Calculated properties

cyclo-CCCH₂CH₂CCHCHCH₂ adsorbed on Rh(211) by rev-vdW-DF2 (remark: this method missed its lab check) -> formation energy relative to CH₄(g) and H₂(g) 6.88 eV
CHCNCH adsorbed on Ru(10-11) by RPBE//rev-vdW-DF2 (remark: the same calculation in rev-vdW-DF2 missed its lab check) -> formation energy relative to CH₄(g), NH₃(g) and H₂(g) 4.92 eV